DFT results

r2SCAN+U predicts that Ca2MnSbO6 [P21/m] has a total magnetic moment per atom of 0.00 μB per atom.
HSE06 gives AgCd2GaTe4 [I-4] a total magnetic moment per atom of 0.00 μB per atom.